DFT results

* α-Al2O3 [No. 167], indium dopant on an aluminum site, charge +1, spin 1/2, about C1 symmetry, nucleus: Al with 6 O at 1.85 to 1.97 Å, 3.23 Å from the atom with the most spin: DD-PBE0 on HSE06 geometries quadrupole coupling eQVzz/h of ²⁷Al -2.35 MHz, net spin on the atom (in its Voronoi cell) -0.003 electrons
* wurtzite AlN [P63mc], C on N's site next to interstitial H, charge -1, spin 1/2, about Cs symmetry, nucleus: Al with 4 N at 1.85 to 1.90 Å, 4.06 Å from the atom with the most spin, mean of 2 alike: HSE06 (remark: this charge is never the stable one) quadrupole coupling eQVzz/h of ²⁷Al -2.97 MHz, field-gradient asymmetry η 0.85, net spin on the atom (in its Voronoi cell) 0.005 electrons, net s spin on the atom (in its PAW sphere) 0.002 electrons, net p spin on the atom (in its PAW sphere) 0.002 electrons, net d spin on the atom (in its PAW sphere) 0.001 electrons